First-principles data

A Mg–Si defect pair (Mg$_\text{Si}$–Si$_\text{C}$) in 4H-SiC (4H polytype, charge +1, spin 1/2, on the hexagonal site of Si and the quasi-cubic site of C, about Cs symmetry, nucleus: C with 4 Si at 1.88 to 1.90 Å, 3.24 Å from the atom with the most spin, mean of 2 alike) was studied in PBEsol on HSE06 geometries (remark: this charge is never the stable one), where its isotropic ¹³C hyperfine coupling constant equals 17.5 MHz, its dipolar part of the ¹³C hyperfine interaction, (A∥ − A$_{iso}$)/2 equals 6.02 MHz and its Voronoi spin population of the atom equals 0.059 electrons.
A B–Sn defect pair (B$_\text{C}$–Sn$_\text{C}$) in C (space group Fd$\bar{3}$m) (charge 0, spin 1/2, about C3v symmetry, nucleus: C with 4 C at 1.52 to 1.55 Å, 2.21 Å from the atom with the most spin, mean of 3 alike) was studied in r2SCAN on HSE06 geometries (remark: in a test radical the isotropic part was over 25% off the all-electron value), where its isotropic ¹³C hyperfine coupling constant equals 40.2 MHz and its dipolar part of the ¹³C hyperfine interaction, (A∥ − A$_{iso}$)/2 equals 5.50 MHz.
A C–Mg defect pair (C$_\text{Al}$–Mg$_\text{Al}$) in α-Al$_2$O$_3$ (charge +2, spin 1, about C1 symmetry, nucleus: C with 3 O at 1.29 to 1.30 Å, part of the defect, 2.83 Å from the atom with the most spin) was studied in DD-PBE0 on HSE06 geometries, where its isotropic ¹³C hyperfine coupling constant equals -0.06 MHz, its dipolar part of the ¹³C hyperfine interaction, (A∥ − A$_{iso}$)/2 equals 0.58 MHz and its Voronoi spin population of the atom equals 0.001 electrons.
A C–Nb defect pair (C$_\text{O}$–Nb$_\text{Hf}$) in m-HfO$_2$ (charge +2, spin 1/2, on the O site with 3 Hf at a mean 2.08 Å, about C1 symmetry, nucleus: C with 1 O at 1.40 Å, 1 Nb at 2.02 Å and 1 Hf at 2.30 Å, part of the defect and with the most spin) was studied in PBEsol on HSE06 geometries, where its isotropic ¹³C hyperfine coupling constant equals 59.8 MHz, its dipolar part of the ¹³C hyperfine interaction, (A∥ − A$_{iso}$)/2 equals 51.2 MHz and its Voronoi spin population of the atom equals 0.566 electrons.
Within HSE06 hybrid DFT, a C–N defect pair (C$_\text{B}$–N$_\text{B}$) in h-BN (at the measured lattice, charge 0, spin 1/2, about C1 symmetry, nucleus: C with 3 N at 1.28 to 1.42 Å, part of the defect, 2.89 Å from the atom with the most spin) is found to have an isotropic ¹³C hyperfine coupling constant of 4.49 MHz, a dipolar part of the ¹³C hyperfine interaction, (A∥ − A$_{iso}$)/2 of 3.59 MHz, a Voronoi spin population of the atom of 0.032 electrons, a s-orbital spin population in the atom's PAW sphere of 0.001 electrons and a p contribution to the site's PAW-sphere spin magnetisation of 0.019 electrons.
A C–Ga defect pair (C$_\text{O}$–Ga$_\text{Zr}$) in monoclinic ZrO$_2$ (charge +2, spin 1/2, on the O site with 3 Zr at a mean 2.09 Å, about C1 symmetry, nucleus: C with 2 O at 1.34 Å, 1 Ga at 1.90 Å and 1 Zr at 2.68 Å, part of the defect and with the most spin) was studied in HSE06 hybrid DFT, where its isotropic ¹³C hyperfine coupling constant equals 51.6 MHz, its dipolar part of the ¹³C hyperfine interaction, (A∥ − A$_{iso}$)/2 equals 45.7 MHz, its Voronoi spin population of the atom equals 0.480 electrons, its s-orbital spin population in the atom's PAW sphere equals 0.015 electrons and its p contribution to the site's PAW-sphere spin magnetisation equals 0.223 electrons.
Within HSE06 hybrid DFT, a C–Hf defect pair (C$_\text{N}$–Hf$_\text{Al}$) in w-AlN (charge +1, spin 1/2, about C3v symmetry, nucleus: C with 3 Al at 1.97 Å and 1 Hf at 2.09 Å, part of the defect and with the most spin) is found to have an isotropic ¹³C hyperfine coupling constant of 55.8 MHz, a dipolar part of the ¹³C hyperfine interaction, (A∥ − A$_{iso}$)/2 of 59.0 MHz, a Voronoi spin population of the atom of 0.651 electrons, a s-orbital spin population in the atom's PAW sphere of 0.019 electrons and a p contribution to the site's PAW-sphere spin magnetisation of 0.336 electrons.
A C–Mg defect pair (C$_\text{Si}$–Mg$_\text{Si}$) in β-Si$_3$N$_4$ (charge -1, spin 1/2, about C1 symmetry, nucleus: C with 3 N at 1.31 to 1.42 Å, part of the defect, 2.65 Å from the atom with the most spin) was studied in HSE06 hybrid DFT, where its isotropic ¹³C hyperfine coupling constant equals 0.10 MHz, its dipolar part of the ¹³C hyperfine interaction, (A∥ − A$_{iso}$)/2 equals 0.65 MHz and its Voronoi spin population of the atom equals -0.001 electrons.